Calculations on Mg incorporated on the Al sublattice (MgAl) in sapphire (aluminum(III) oxide) (spin magnetic moments of 2 and 1 μB in charge states +1 and 0, respectively) with HSE06 (remark: from an extrapolated curve; such values missed their lab check) yield a structural relaxation energy of the q = +1 state from the atomic positions of the q = 0 state of 1.23 eV and a Huang–Rhys factor in charge state +1, starting from the geometry of charge state 0 of 21.
With HSE06, we obtain for V_O in amorphous Sn-Zn-O (Sn:Zn = 1:1 at. ratio) (site-averaged (14 sites), O site coordinated by 2 Sn + 1 Zn, EF = E_CBM, reference ½O2) (remark: a learned potential made the glass; not checked against measurements) a formation energy at charge +2 of 3.36 eV.